## Au1 Ba8 Pd3 (#166)
r2SCAN+rVV10 results
net magnetic moment μ: 0.06 μ_B/atom

## N1 Y3 Zn1 (#63)
r²SCAN results
net magnetic moment μ: 0.18 μ_B/atom